DFT results

Crystal  Symmetry  Functional  Result
Zr2CuGe  P21/m  r²SCAN  average net Bader charge per Zr atom 1.43 e; average net Bader charge per Cu atom -1.31 e; average net Bader charge per Ge atom -1.55 e
LiDyTe2  P-3m1  r2SCAN+rVV10  average net Bader charge per Li atom 0.90 e; average net Bader charge per Dy atom 1.75 e; average net Bader charge per Te atom -1.32 e
LiCo2O4  C2/c  r2SCAN+U  average net Bader charge per Li atom 0.90 e; average net Bader charge per Co atom 1.59 e; average net Bader charge per O atom -1.02 e
HfCuGa2  Cmcm  r²SCAN  average net Bader charge per Hf atom 1.47 e; average net Bader charge per Cu atom -0.57 e; average net Bader charge per Ga atom -0.45 e